{"formula": "low-density amorphous InGaZnO₄ (5.53 g/cm³)", "case": "In atom (bonded to 5 O; to 6 O without the defect; 2.43 Å from the defect) at an O vacancy holding two H (charge 0; as two H on metals; the missing O was bonded to 3 In and 1 Ga; nearest metals Ga at 1.9 Å, In at 2.3 Å, In at 2.4 Å, In at 2.8 Å and In at 3.6 Å)", "xc": "LAK on r2SCAN geometries", "remark": "such values missed their lab check, which had only other elements; a learned potential made the glass; includes a lasting rearrangement of the glass", "¹¹⁵In NQCC (C_Q) [MHz]": -260}